DFT results

CaCN2(01-12) (R-3m) covered by PdTe2(0001) (P-3m1) was studied in r²SCAN+rVV10, where its shortest distance across equals 3.29 Å and its interface dipole equals 0.444 eV.